formula, symmetry, case, functional, remark, result
adsorbate-free Mo(110), -, "N atom (bonded to 2 C and Zr, and to Mo of the surface; one of 3 alike) of intact adsorbed ZrCp(NMe2)3, coverage 0.89 per nm²", PBEsol ΔSCF on r²SCAN+rVV10 geometries, not checked against measurements, N 1s core-level shift with respect to N bound to 2 C and Zr in gaseous ZrCp(NMe2)3 after adding the adsorbate-free surface's work function 0.63 eV
(001) SnF4, -, "reaction Sn* + 4 F* → Sn vacancy + SnF4(g) at a top Sn atom (originally bonded to 6 F), 1.65 nm² cell", ωB97M-V//r²SCAN+rVV10, not checked against measurements, energy cost of releasing the etch product from the surface into the gas phase 4.30 eV
bare (100) face of TiN, -, "reaction RuCp2 → C10H9Ru* + H* (by C-H scission, with the H going to the surface's N; RuCp2 = bis(cyclopentadienyl)ruthenium) at a full inhibitor layer of trimethoxy(propyl)silane (bound by Si(nPr)(OMe)3 → SiC5H13O2* + CH3O*; 1.7 per nm²), less one molecule per cell,, 1.78 nm² cell", rev-vdW-DF2//r²SCAN+rVV10, not checked against measurements, "transition-state energy referenced to the reactants at infinite separation 0.31 eV; reaction barrier from the adsorbed state 1.06 eV; ΔE‡ shift of the TS level by the inhibitor (inhibited − uninhibited, best site on each) -0.10 eV; energy of the adsorbed products relative to the separated reactants 0.14 eV"
CaAg, Cmcm, "r2SCAN structure, axes a < c < b", r²SCAN + Boltzmann transport with a constant mean free path, this method missed its lab check; a component's sign depends on the scattering that is assumed, "295 K ordinary Hall coeff. (low field, B along a, − for electrons, + for holes) 0.172 ×10⁻¹⁰ m³/C; normal Hall coefficient at 295 K (low field along b, negative for n-type conduction) -0.330 ×10⁻¹⁰ m³/C; ordinary part of the weak-field Hall coefficient at 295 K for H//c (RH < 0 if electron-like) -1.53 ×10⁻¹⁰ m³/C; directionally averaged low-field Hall coefficient R0 at T = 295 K -0.564 ×10⁻¹⁰ m³/C"